ScSiSe3 [P-31m, #162] / PET-OMAD-S+D3(BJ) (machine-learned potential) / elastic constant C44 17.13 GPa / Hill-averaged Poisson ratio 0.230
NaAgGa2S4 [I-42m, #121] / MACE-MPA-0 (machine-learned potential) / elastic constant C44 14.83 GPa / Hill-averaged Poisson ratio 0.353 / longitudinal sound speed in the polycrystalline material 4.512 km s⁻¹ / transverse acoustic velocity vT in polycrystalline form 2.150 km s⁻¹ / Debye characteristic temperature from elastic data 253.4 K
Ga4B3As7 [R3, #146] / MACE-MPA-0 (machine-learned potential) / elastic constant C44 35.64 GPa / Hill-averaged Poisson ratio 0.280 / empirically predicted hardness HV 5.952 GPa / longitudinal sound speed in the polycrystalline material 4.977 km s⁻¹ / transverse acoustic velocity vT in polycrystalline form 2.750 km s⁻¹ / Debye characteristic temperature from elastic data 341.8 K
VFe5Al4 [P4/mmm, #123] / GGA-PBEsol / elastic constant C44 139.9 GPa / Hill-averaged Poisson ratio 0.252 / longitudinal sound speed in the polycrystalline material 7.602 km s⁻¹ / transverse acoustic velocity vT in polycrystalline form 4.377 km s⁻¹ / Debye characteristic temperature from elastic data 642.6 K
RuCo2NiSi2 [P3m1, #156] / PET-OMat-S (machine-learned potential) / elastic constant C44 56.68 GPa / Hill-averaged Poisson ratio 0.396 / longitudinal sound speed in the polycrystalline material 5.997 km s⁻¹ / transverse acoustic velocity vT in polycrystalline form 2.487 km s⁻¹ / Debye characteristic temperature from elastic data 372.4 K
PdNi3Au3In3 [P3m1, #156] / PET-OMat-S (machine-learned potential) / elastic constant C44 25.04 GPa / Hill-averaged Poisson ratio 0.403 / longitudinal sound speed in the polycrystalline material 3.527 km s⁻¹ / transverse acoustic velocity vT in polycrystalline form 1.424 km s⁻¹ / Debye characteristic temperature from elastic data 183.9 K
RhCo6Pt [P-6m2, #187] / GGA-PBEsol / elastic constant C44 105.6 GPa / Hill-averaged Poisson ratio 0.309 / longitudinal sound speed in the polycrystalline material 5.744 km s⁻¹ / transverse acoustic velocity vT in polycrystalline form 3.022 km s⁻¹ / Debye characteristic temperature from elastic data 445.4 K
CdHgSTe [P3m1] / PET-MAD-S 1.6 (machine-learned potential) / elastic constant C44 10.45 GPa / Hill-averaged Poisson ratio 0.372 / longitudinal sound speed in the polycrystalline material 3.131 km s⁻¹ / transverse acoustic velocity vT in polycrystalline form 1.415 km s⁻¹ / Debye characteristic temperature from elastic data 152.4 K
CoPdSn2 [P-3m1, #164] / PET-OMat-S (machine-learned potential) / elastic constant C44 72.91 GPa / Hill-averaged Poisson ratio 0.329 / longitudinal sound speed in the polycrystalline material 4.320 km s⁻¹ / transverse acoustic velocity vT in polycrystalline form 2.183 km s⁻¹ / Debye characteristic temperature from elastic data 273.6 K
Ba3Mg2Cu2As4 [P-3m1, #164], at the lattice parameters of Ba3Mg2Cu2Sb4 / GGA-PBEsol / elastic constant C44 21.00 GPa / Hill-averaged Poisson ratio 0.204
C15 HfCo2 [Fd-3m, #227] / r²SCAN / elastic constant C44 105.7 GPa / largest single-site spin moment (m_max) 1.327 Bohr magnetons / Hill-averaged Poisson ratio 0.288 / longitudinal sound speed in the polycrystalline material 5.038 km s⁻¹ / transverse acoustic velocity vT in polycrystalline form 2.748 km s⁻¹ / Debye characteristic temperature from elastic data 382.0 K [measured: Debye temperature 368 K (from elastic constants)]
Sr4PbO5 [I4, #79] / SevenNet-0 (machine-learned potential) / elastic constant C44 39.92 GPa / Hill-averaged Poisson ratio 0.269 / longitudinal sound speed in the polycrystalline material 4.697 km s⁻¹ / transverse acoustic velocity vT in polycrystalline form 2.641 km s⁻¹ / Debye characteristic temperature from elastic data 334.5 K
Cs2CdF4 [I4/mmm, #139] / r²SCAN / elastic constant C44 8.79 GPa / Hill-averaged Poisson ratio 0.330 / longitudinal sound speed in the polycrystalline material 3.393 km s⁻¹ / transverse acoustic velocity vT in polycrystalline form 1.709 km s⁻¹ / Debye characteristic temperature from elastic data 206.4 K
CaLa2ZrO6 [R3, #146] / MACE-MPA-0+D3(BJ) (machine-learned potential) / elastic constant C44 50.61 GPa / Hill-averaged Poisson ratio 0.294 / longitudinal sound speed in the polycrystalline material 5.705 km s⁻¹ / transverse acoustic velocity vT in polycrystalline form 3.079 km s⁻¹ / Debye characteristic temperature from elastic data 413.5 K
NiAlPb [F-43m, #216] / GGA-PBEsol / elastic constant C44 33.23 GPa / Hill-averaged Poisson ratio 0.321 / longitudinal sound speed in the polycrystalline material 3.979 km s⁻¹ / transverse acoustic velocity vT in polycrystalline form 2.042 km s⁻¹ / Debye characteristic temperature from elastic data 258.8 K
Pt5Au [P-62m, #189], at the lattice parameters of Pt5Cu / SevenNet-l3i5 (machine-learned potential) / elastic constant C44 53.70 GPa / Hill-averaged Poisson ratio 0.393 / longitudinal sound speed in the polycrystalline material 4.202 km s⁻¹ / transverse acoustic velocity vT in polycrystalline form 1.762 km s⁻¹ / Debye characteristic temperature from elastic data 239.5 K